Simulation summary

Compound; Case; Theory; Remark; Energy relative to the polar Pca21 phase [meV per formula unit]
monoclinic (P21/c) HfO2 with La on 12.5% of cation sites and F on 6.25% of anion sites; stress-free, Hf28La4O60F4 SQS supercell, one configuration; PBEsol; not checked against measurements; -34.1
tetragonal (P42/nmc) ZrO2 with Ca on 9.38% of the cation sites and compensating vacancies on 4.69% of the O sites; stress-free, one quasi-random Zr29Ca3O61 cell; r2SCAN+rVV10; "this method missed its lab check; the polar phase is strongly distorted"; -55.8
6.25 cat.% Y-doped tetragonal Hf0.5Zr0.5O2 (P42/nmc) with 1.56% compensating plus 1.56% uncompensated vacancies on the O sites; stress-free, Hf15Zr15Y2O62 SQS supercell, one configuration; PBEsol; the same calculation in r2SCAN+rVV10 missed its lab check; 12.4
undoped tetragonal Hf0.5Zr0.5O2 (P42/nmc) with charge-uncompensated vacancies on 3.12% of O sites; stress-free, Hf16Zr16O62 SQS supercell, one configuration; PBEsol; the same calculation in r2SCAN+rVV10 missed its lab check; 42.9
tetragonal (P42/nmc) HfO2 with Al on 6.25% of the cation sites, Y on 6.25% of the cation sites and compensating vacancies on 3.12% of the O sites; stress-free, one quasi-random Hf28Al2Y2O62 cell; r2SCAN+rVV10; "this method missed its lab check; the polar phase is strongly distorted; the tetragonal cell is distorted, and is tetragonal only on average"; -42.0
6.25 cat.% Y-doped monoclinic (P21/c) ZrO2 with charge-compensating vacancies on 1.56% of the oxygen sites and the dopants filling consecutive cation planes perpendicular to the c axis of the polar phase; Zr30Y2O63 periodic cell, no epitaxial constraint, relaxed lattice; r2SCAN+rVV10; not checked against measurements; -25.5
antipolar Pbca phase of ZrO2 with Ca substituted on 6.25% of the cation sites and 3.12% of the O sites vacant for charge compensation; stress-free, Zr30Ca2O62 SQS supercell, one configuration; r2SCAN; "not checked against measurements; the polar phase is strongly distorted"; -12.0
non-polar orthorhombic (Pbcn) HfO2 with Be on 3.12% of the cation sites and compensating vacancies on 1.56% of the O sites; stress-free, one quasi-random Hf31BeO63 cell; PBEsol; not checked against measurements; 60.1
Pbcn-Hf0.5Zr0.5O2 containing 6.25 at.% La (cation basis) and 3.12 at.% F (anion basis); stress-free, Hf15Zr15La2O62F2 SQS supercell, one configuration; r2SCAN; not checked against measurements; 38.6
antipolar Pbca phase of Hf0.5Zr0.5O2 with Yb substituted on 6.25% of the cation sites and 1.56% of the O sites vacant for charge compensation; stress-free, Hf15Zr15Yb2O63 SQS supercell, one configuration; r2SCAN+rVV10; not checked against measurements; -13.4
antipolar Pbca phase of Hf0.5Zr0.5O2 with Bi substituted on 18.8% of the cation sites and 4.69% of the O sites vacant for charge compensation; stress-free, Hf13Zr13Bi6O61 SQS supercell, one configuration; HSE06 on r2SCAN+rVV10 geometries; not checked against measurements; 13.7
monoclinic (P21/c) HfO2 with Al on 6.25% of the cation sites, compensating vacancies on 1.56% of the O sites and uncompensated vacancies on 1.56% of the O sites; stress-free, one quasi-random Hf30Al2O62 cell; PBEsol; not checked against measurements; -39.1